Computed values

Compound	Space group	Functional	Result
As3Ba3Ga	No. 64	r2SCAN+rVV10	electron effective mass me* along the c direction 0.46 m₀; electron effective mass along [100] 0.67 m₀; effective mass of electrons along the crystallographic b axis 0.97 m₀
BaO5PdSm2	No. 127	r²SCAN	effective mass of electrons in the (001) plane 4.0 m₀; electron effective mass me* along the c direction 2.6 m₀
Na2Ni2NpS4	No. 12	r²SCAN	effective mass of electrons along the crystallographic b axis 1.8 m₀; electron effective mass m* along a direction tilted 5° from the reciprocal axis a* 5.1 m₀; conduction-band effective mass at 5° from the c axis 9.5 m₀
NpO6TiTl	No. 149	r²SCAN	electron effective mass me* along the c direction 42 m₀
K2HgGeCl6	R3	r2SCAN+rVV10	effective mass of electrons in the (001) plane 0.33 m₀; electron effective mass me* along the c direction 0.43 m₀
Cs2F8KPb	No. 10	r²SCAN	electron effective mass me* along the c direction 25 m₀
CeClF2	No. 63	r2SCAN+U	effective mass of electrons along the crystallographic b axis 10 m₀; electron effective mass along [100] 25 m₀
F7Rb3Zr	No. 8	r²SCAN	effective mass of electrons along the crystallographic b axis 0.62 m₀; conduction-band effective mass at 4° from the c axis 0.63 m₀; electron effective mass m* along a direction tilted 4° from the reciprocal axis a* 0.71 m₀
Na2O6Si2Zn	No. 15	r²SCAN	effective mass of electrons along the crystallographic b axis 0.47 m₀; me* at 21° from [101] 0.48 m₀; me* at 5° from [10−1] 0.51 m₀
C13H17NOS	P-1	r2SCAN+rVV10	effective electron mass at 9° to the a direction 1.6 m₀; electron effective mass m* along a direction tilted 13° from the reciprocal axis b* 3.8 m₀
AgBi2ClSe3	No. 11	r2SCAN+rVV10	effective mass of electrons along the crystallographic b axis 0.18 m₀; me* at 3° from [10−1] 0.37 m₀; me* at 16° from [101] 0.52 m₀
AgPO2F2	C2/c	r²SCAN	conduction-band effective mass at 2° from the c axis 0.75 m₀; effective mass of electrons along the crystallographic b axis 0.98 m₀; electron effective mass m* along a direction tilted 2° from the reciprocal axis a* 1.4 m₀
C3H5BrCuN3S	P21/c	r2SCAN+rVV10	electron effective mass at 2° from the normal to the ab plane 1.6 m₀; effective mass of electrons along the crystallographic b axis 3.1 m₀; effective electron mass at 2° to the a direction 14 m₀
B2MgO4	No. 60	r²SCAN	electron effective mass me* along the c direction 0.40 m₀; effective mass of electrons along the crystallographic b axis 0.57 m₀; electron effective mass along [100] 0.57 m₀
Ga2Te2S	Imm2	r2SCAN+rVV10	effective mass of electrons along the crystallographic b axis 0.21 m₀; electron effective mass along [100] 0.31 m₀; electron effective mass me* along the c direction 0.94 m₀
Tl2Te2O5	P21/c	r2SCAN+rVV10	effective mass of electrons along the crystallographic b axis 0.45 m₀; conduction-band effective mass at 17° from the c axis 0.68 m₀; electron effective mass m* along a direction tilted 17° from the reciprocal axis a* 1.1 m₀